Simulation summary

1. α-cristobalite SiO₂(101) surface with 4.9 single silanol groups/nm², reaction O-B(OiPr)2* + H2O → O-B(OH)(OiPr)* + iPrOH (co-reactant's ligand exchange; following O-H* + B(OiPr)3 → O-B(OiPr)2* + iPrOH; the grafted B is bonded to one O of the surface), slab area 1.63 nm² per cell: rev-vdW-DF2//r2SCAN+rVV10 (remark: r2SCAN+rVV10 missed its lab check on barriers) energy barrier relative to the adsorbed reactants 0.68 eV, transition-state energy relative to the separated reactants 0.09 eV, ΔE‡_rev (adsorbed products → TS) 0.43 eV, overall Ea (max. rise from any state to a later state, incl. desorption) 1.15 eV